Simulation summary

With HSE, we obtain for Ca on Y's site next to F on O's site in cubic Y2O3 (space group Ia-3) (in its lowest form at each charge) (remark: the supercell may bias an open shell's anisotropy; it may have changed its form; not checked against measurements) an ε(+1/0) − E_VBM at +2% (001) biaxial strain, lowest-energy orientation of 0.405 eV.